DFT results

Crystal & System & Method & Remark & Result \\
\hline
otherwise Cl-terminated Si(001)-(2×1) & reaction Br* + H* → HBr(g) (recombinative desorption) at the two atoms of one dimer (Si-Br and Si-H), calculated in a cell of 2.36 square nanometers & transition-state theory on HSE06-D3(BJ)//r²SCAN+rVV10 with a ωB97M-V cluster correction & r2SCAN+rVV10 missed its lab check on barriers; the products lie above the transition state; the saddle may be that of another motion & base-10 logarithm of the rate constant in s⁻¹ for crossing the activation barrier at 400 °C -5.3; base-10 logarithm of the rate constant in s⁻¹ for crossing the activation barrier at 600 °C -0.9; base-10 logarithm of the rate constant in s⁻¹ for crossing the activation barrier at 800 °C 1.9; base-10 logarithm of the rate constant in s⁻¹ for crossing the activation barrier at 1000 °C 3.8 \\
amorphous SiO2 with 4.1 OH per nm² & etch step (*O)2SiF2 + H2O(g) + H2O(g) → (*O)SiF2(OH) + *OH + H2O(g) (H2O breaking the Si-O back bond, with a second H2O as the proton's relay; once the site has reacted with 1 HF), at the Si that starts bonded to F at 1.57, F at 1.58, O at 1.60 and O at 1.61 Å, whose 1.61 Å bond breaks, 1.45 nm² cell & transition-state theory on HSE06-D3(BJ)//r²SCAN+rVV10 with a CCSD(T) cluster correction & r2SCAN+rVV10 missed its lab check on barriers; one patch of a glass that a learned potential made; one site of one small amorphous model; the surface is metastable, as it has a lower form & log10 k (k in s⁻¹, reaction from the adsorbed state, 25 °C) -7.5; log10 k (k in s⁻¹, reaction from the adsorbed state, 250 °C) 0.2; log10 k (k in s⁻¹, reaction from the adsorbed state, 600 °C) 4.1 \\
H-covered Si(001)-2×1, strained by +3.0% in its plane & reaction Ge (second layer) + Si (top layer) → Ge (top layer) + Si (second layer) (direct exchange between the top two layers; the two bonded atoms swap places directly, with no adatom or vacancy to help), 2.51 nm² cell & transition-state theory on r²SCAN+rVV10 & not checked against measurements & log₁₀ of the first-order rate constant for barrier crossing at 400 °C, in s⁻¹ -12.4; log₁₀ of the first-order rate constant for barrier crossing at 600 °C, in s⁻¹ -6.3; log₁₀ of the first-order rate constant for barrier crossing at 800 °C, in s⁻¹ -2.4; log₁₀ of the first-order rate constant for barrier crossing at 1000 °C, in s⁻¹ 0.2 \\